{"compound": "VAu₂", "space_group": "No. 71", "method": "PBEsol+SOC", "remark": "not the ground state", "density of electronic states g(E) within roughly 0.2 eV on either side of the Fermi level [states/eV per atom]": 1.095, "largest atomic spin magnetic moment [μ_B]": 1.488, "magnitude of the largest atomic orbital magnetic moment [μ_B]": 0.082}
{"compound": "Ba₂IrO₄", "space_group": "No. 139", "system": "(001)-plane biaxial strain: -2%", "method": "MN15-L", "density of electronic states g(E) within roughly 0.2 eV on either side of the Fermi level [states/eV per atom]": 0.470}
{"compound": "HfW₃C₂N₂", "space_group": "No. 166", "system": "same cell size and shape as HfTi₃C₂N₂", "method": "r2SCAN", "density of electronic states g(E) within roughly 0.2 eV on either side of the Fermi level [states/eV per atom]": 0.544}
{"compound": "Al₅MoRh₄", "space_group": "No. 123", "system": "same cell size and shape as Ti₅MoRh₄", "method": "LDA", "density of electronic states g(E) within roughly 0.2 eV on either side of the Fermi level [states/eV per atom]": 0.675, "largest atomic spin magnetic moment [μ_B]": 0.000, "degree of spin polarisation around EF [%]": 0.64}